Calculated properties

formula; system; method; remark; result
a-SiO₂ slab with 4.1 surface OH per nm²; "reaction O-H* + HfCp(NMe2)3 → O-Hf(C5H5)(NMe2)2* + HNMe2 (HfCp(NMe2)3 = (cyclopentadienyl)tris(dimethylamido)hafnium) at a full inhibitor layer of 1,2,4-triazole (bound by triazole + OH* → C2H2N3* + H2O; 3.4 per nm²), less one molecule per cell,, 1.45 nm² cell, gas at 10 Pa"; transition-state theory on ωB97M-V//r²SCAN+rVV10; "not checked against measurements; from a constrained structure, not a true saddle; one patch of a glass that a learned potential made; the slab has a lower form; with estimated vibrations"; "Arrhenius activation energy for reaction from the adsorbed state (250 °C) 0.33 eV; base-10 logarithm of the unimolecular rate constant from the adsorbed state in s⁻¹ at 250 °C 7.1; log10 of the reverse rate constant in s⁻¹ at 250 °C 0.8; decadic logarithm of the reaction probability per incident molecule at 250 °C -3.1"
amorphous Si3N4 with 4.3 NH2 and 4.3 NH per nm²; "reaction [C2H3O2]* + Mo(PhEt)2 → [C2H3O2]Mo(PhEt)* + PhEt (Mo(PhEt)2 = bis(ethylbenzene)molybdenum) at a full inhibitor layer of acetic acid (bound by AcOH + NH2* → C2H3O2* + NH3; 4.3 per nm²), less one molecule per cell,, 1.16 nm² cell, gas at 10 Pa"; transition-state theory on ωB97M-V//r²SCAN+rVV10; "not checked against measurements; from a constrained structure, not a true saddle; its edge-sharing tetrahedra may be unusually reactive; one patch of a glass that a learned potential made; the constraint may raise the top; the slab has a lower form; with estimated vibrations"; "Arrhenius activation energy for reaction from the adsorbed state (250 °C) 2.26 eV; base-10 logarithm of the unimolecular rate constant from the adsorbed state in s⁻¹ at 250 °C -10.2; decadic logarithm of the reaction probability per incident molecule at 250 °C -17.4"